DFT results

- reaction Ti(cyclo[CCHCHCHCH])* → Ti* + cyclo[CCHCHCHCH]* on Al-terminated γ-TiAl(110) precovered with 15.3 Al per nm², slab cell with a surface area of 1.37 nm²: r²SCAN+rVV10//rev-vdW-DF2 (remark: the same calculation in rev-vdW-DF2 missed its lab check on clean surfaces' barriers; the barrier may be far too high, as the path may not begin at the reactant's lowest pose; the energy of spin polarization is rev-vdW-DF2's; only an estimate, as no saddle converged; the slab's lower magnetic state isn't used) energy of the transition state less that on the clean surface, both relative to the gas -0.86 eV
- surface reaction SiHCl3_ad → SiHCl2_ad + Cl_ad on Si-terminated CoSi2(111) in the presence of 5.4 coadsorbed Co per nm², slab cell with a surface area of 1.12 nm²: RPBE//rev-vdW-DF2 (remark: the program warned about an electronic state; DFT didn't follow the whole path; it binds differently on the clean surface) energy of the transition state less that on the clean surface, both relative to the gas -1.13 eV
- reaction Rh(acac)(cod)* → Rh(cyclo[CH2CH2CHCHCH2CHCHCH])(acac)* + H* on Rh(211) precovered with 7.3 CO per nm², 1.78 nm² cell, acac: acetylacetonate, cod: 1,5-cyclooctadiene: rev-vdW-DF2 (remark: this method missed its lab check on clean surfaces' barriers; it binds differently on the clean surface) energy of the transition state less that on the clean surface, both relative to the gas 2.51 eV
- reaction Ni(dmap)2* → Ni(CH3N(CH3)CH2C(CH3)O)(dmap)* + H* on Al/Ni-terminated NiAl(110) precovered with 4.9 C2H5 per nm², 1.64 nm² cell, dmap: 1-dimethylamino-2-propoxide: r²SCAN+rVV10//rev-vdW-DF2 (remark: the same calculation in rev-vdW-DF2 missed its lab check on clean surfaces' barriers; the barrier may be too high, as the path starts above the reactants' lowest state; it binds differently on the clean surface) energy of the transition state less that on the clean surface, both relative to the gas 1.56 eV
- H–I bond scission in adsorbed HI to give adatoms on oxygen-precovered Ru(0001) (11.8 O atoms/nm²), slab cell with a surface area of 1.02 nm²: r²SCAN+rVV10//rev-vdW-DF2 (remark: the same calculation in rev-vdW-DF2 missed its lab check on clean surfaces' barriers; the clean surface's value is doubtful; the saddle is mainly another motion than the bond's breaking) energy of the transition state less that on the clean surface, both relative to the gas 0.43 eV
- the reaction SiH3CH3* → SiH2CH3* + H* on Si-terminated Mo3Si(110) precovered with 11.1 C per nm², 1.35 nm² cell: RPBE//rev-vdW-DF2 (remark: the layer has a lower arrangement that the search missed; the surface itself rearranges; counts from the reactant's rearranged layer; may include a further rebuilding of the surface; it binds differently on the clean surface) energy of the transition state less that on the clean surface, both relative to the gas 1.22 eV
- reaction Ir(acac)(CO)2* + O* → Ir(CO)2* + CH3C(O)2CHC(CH3)O* on Ir(111) precovered with 5.0 O per nm², 1.61 nm² cell, acac: acetylacetonate: rev-vdW-DF2 (remark: this method missed its lab check on clean surfaces' barriers; the barrier may be too high, as the path starts above the reactants' lowest state; the clean surface's value is doubtful; only an estimate, as no saddle converged; the clean surface's cell may differ in width; it binds differently on the clean surface) energy of the transition state less that on the clean surface, both relative to the gas 0.75 eV
- the reaction CH3CH2I* → C2H5* + I* on Mo(110) precovered with 2.3 acac per nm², 1.75 nm² cell, acac: acetylacetonate: r²SCAN+rVV10//rev-vdW-DF2 (remark: the same calculation in rev-vdW-DF2 missed its lab check on clean surfaces' barriers; the layer has a lower arrangement that the search missed; the clean surface's cell may differ in width) energy of the transition state less that on the clean surface, both relative to the gas 0.88 eV
- cleavage of SiH2Cl2* into SiHCl2* and H* on the (100) face of Co/Si-terminated CoSi predosed with 1.3 iPr-amd per square nanometre, 1.56 nm² cell, iPr-amd: N,N'-diisopropylacetamidinate: rev-vdW-DF2 (remark: this method missed its lab check on clean surfaces' barriers; the clean surface's value is doubtful; the clean surface's cell may differ in width) energy of the transition state less that on the clean surface, both relative to the gas -0.16 eV
- splitting of surface-bound WO2Cl2 into adsorbed WO2Cl and one chlorine adatom on the silicon-terminated (112) face of tetragonal WSi2 precovered with 12.9 oxygen atoms per square nanometer, slab cell with a surface area of 1.24 nm²: RPBE//rev-vdW-DF2 (remark: the surface itself rearranges; may include a further rebuilding of the surface; it binds differently on the clean surface) energy of the transition state less that on the clean surface, both relative to the gas 2.42 eV
- step TiI4* + Al* → TiI3* + AlI* on Al-terminated Al3Ti(110) at a pre-existing Al coverage of 17.1 per nm², slab cell with a surface area of 1.4 nm²: optB88-vdW//rev-vdW-DF2 (remark: the same calculation in rev-vdW-DF2 missed its lab check on clean surfaces' barriers; the surface itself rearranges; only an estimate, as no saddle converged) energy of the transition state less that on the clean surface, both relative to the gas 0.52 eV
- cleavage of SiHCl3* into SiCl3* and H* on the (111) face of Ni/Si-terminated NiSi predosed with 1.3 iPr-amd per square nanometre, 1.54 nm² cell, iPr-amd: N,N'-diisopropylacetamidinate: r²SCAN+rVV10//rev-vdW-DF2 (remark: the same calculation in rev-vdW-DF2 missed its lab check on clean surfaces' barriers; the layer rearranges into a higher form than its reference, and a lower one may exist; the clean surface's cell may differ in width) energy of the transition state less that on the clean surface, both relative to the gas 0.12 eV